{"compound": "YMgAg2", "space_group": "Fm-3m", "method": "r2SCAN", "450 nm reflectance [%]": 41, "550 nm reflectance [%]": 49, "633 nm reflectance [%]": 71, "650 nm reflectance [%]": 73}
{"compound": "V11Co", "space_group": "Immm", "method": "r2SCAN", "net magnetization [μB per atom]": 0.05}
{"compound": "Y₄ZrSi₃", "space_group": "P3̄1m, No. 162", "method": "r2SCAN", "Fermi-level DOS projected onto Y 4d orbitals (per eV per Y atom)": 0.54, "Fermi-level DOS projected onto Zr 4d orbitals (per eV per Zr atom)": 1.39, "Fermi-level DOS projected onto Si 3p orbitals (per eV per Si atom)": 0.12}
{"compound": "Hf₂MoMn₃", "space_group": "R3̄m, No. 166", "method": "r2SCAN", "elastic stiffness constant C11 [GPa]": 267, "elastic stiffness constant C12 [GPa]": 78.7, "elastic stiffness constant C13 [GPa]": 96.7, "elastic stiffness constant C33 [GPa]": 307, "elastic stiffness constant C44 [GPa]": 64.4, "elastic stiffness constant C14 [GPa]": 0.3}
{"compound": "CaLaRh₂N₂", "space_group": "P4̄m2, No. 115", "method": "r2SCAN", "average imaginary part of the interband relative permittivity (800–2500 nm)": 18}
{"compound": "Sr2Pd4Sn3Ge", "space_group": "P-4m2", "system": "119Sn Mössbauer spectrum", "method": "r2SCAN", "site-averaged isomer shift δIS (CaSnO₃ or SnO₂ reference) [mm/s]": 1.87}
{"compound": "C₈H₂O₄Br₄", "space_group": "C2/m, No. 12", "method": "r2SCAN+rVV10", "average Bader volume of C [Å³]": 8.6, "average Bader volume of H [Å³]": 1.4, "average Bader volume of O [Å³]": 17.6, "average Bader volume of Br [Å³]": 34.0}
{"compound": "Sc₄Pt₂AgAu", "space_group": "R3̄m, No. 166", "method": "r2SCAN", "hyperbolic bandwidth [eV]": 0.00, "average imaginary part of the interband relative permittivity (800–2500 nm)": 25}